Within r2SCAN, CaRhBi (Pnma) is found to have a color coordinate L* of 66, a color coordinate a* of 2, a CIE 1976 b* coordinate of -3 and a chroma C* of 4.

Within r2SCAN, CsCl-type thorium monoarsenide is found to have a color coordinate L* of 71, a color coordinate a* of -3, a CIE 1976 b* coordinate of -7 and a chroma C* of 8.